Computed values

[DFT (r2SCAN)] Pd2Pt3Sn2 in No. 12: 4d-projected electron count per Pd site in the occupied bands = 9.3, occupied Pd 4d band center relative to the Fermi level = -3.07 eV, 5d-projected electron count per Pt site in the occupied bands = 9.1, occupied Pt 5d band center relative to the Fermi level = -3.14 eV, 5s-projected electron count per Sn site in the occupied bands = 1.4, occupied Sn 5s band center relative to the Fermi level = -8.17 eV